Zr substituting for Sr (Zr_Sr) in As2 Cr1 Cu1 Sr1 [No. 119] (site fraction 1/5) was studied in MACE-MPA-0 (machine-learned potential), where its energy of substitution equals 2.14 eV.

Within r²SCAN+SOC, Ti substituting for Sc (Ti_Sc) in Ag1 Ni2 Sc1 [No. 123] (site fraction 1/8) (remark: doubtful: it includes the strain energy of another functional's geometry) is found to have an energy of substitution of 0.88 eV.

I substituting for Te (I_Te) in ordered W₀.₇₅Mo₀.₂₅Se₁.₅Te₀.₅ [No. 8] (site fraction 1/4) was studied in HSE06 (remark: doubtful: it includes the strain energy of another functional's geometry), where its energy of substitution equals 1.49 eV.

Within HSE06, Pd substituting for Rh (Pd_Rh) in Heusler LiRhGa₂ (site fraction 1/8) is found to have an energy of substitution of 0.14 eV.

Au substituting for Ru (Au_Ru) in Al5 Ru1 Sc1 [No. 123] (site fraction 1/4) was studied in r²SCAN (remark: doubtful), where its energy of substitution equals 0.84 eV.

Within r²SCAN, I substituting for Se (I_Se) in Cd1 Cu2 S2 Se2 Sn1 [No. 42] (site fraction 1/8) is found to have an energy of substitution of 1.02 eV.

Within PBEsol, Mn substituting for Ta (Mn_Ta) in Au1 Hf2 Ta1 [No. 123] (site fraction 1/8) is found to have an energy of substitution of -0.07 eV.

Ir substituting for Cu in Cu2Al3 [P-3m1] (1 in 12) was studied in r²SCAN+SOC (remark: doubtful), where its energy of substitution equals -2.54 eV.